tetragonal Y3LuZn2In2 (P-4m2) / GGA-PBEsol / bulk modulus 68 GPa
orthorhombic SrYCuSe3 (Cmcm), keeping the BaYCuSe3 lattice / r²SCAN / calculated minimum direct energy gap 1.583 eV
tetragonal HfGeSe4 (I4_1/a), uniaxial [100] strain of +1.2% / r²SCAN / min. optical phonon freq. at Γ (imag. as negative) 54.90 cm-1
monoclinic NiPt2Au9 (C2/m) / PET-OMat-S (machine-learned potential) / average volume per atom 16.9 Å³ per atom
stannite-type Cu2HgSnS4, uniaxial [110] strain of -2% / HISS / average volume per atom 21.1 Å³ per atom
trigonal HfPtS3Se (P3m1) / HSE06+D3(BJ) / highest Γ-point phonon frequency of the simulation cell 351.4 cm-1
WHfZrO6 (P312) / PET-OMat-S (machine-learned potential) (remark: without LO-TO splitting) / maximum zone-center phonon frequency (no LO-TO splitting) 708 cm-1
tetragonal DySc4 (I4/mmm) / LDA (VWN) / calculated band gap 0.00 eV
cubic HfVW2 (F-43m) / WC / density of states within about 0.2 eV of the Fermi energy 1.200 states/eV per atom / average Fermi velocity 4.849 10⁵ m/s
orthorhombic K4IBrCl2F4 (Amm2), (001)-plane biaxial strain: -3% / ωB97X / calculated minimum direct energy gap 8.338 eV
Ti2NbAu (P4/mmm) / HSE / density of states within about 0.2 eV of the Fermi energy 0.765 states/eV per atom / average Fermi velocity 4.287 10⁵ m/s
orthorhombic NaLi2TlI4 (Cmmm) / PET-MAD-S 1.6+D3(BJ) (machine-learned potential) (remark: doubtful: the cell and its end members may not have kept one structure) / Na3TlI4–Li3TlI4 mixing energy (Cmmm endmembers as reference) 30.38 meV per atom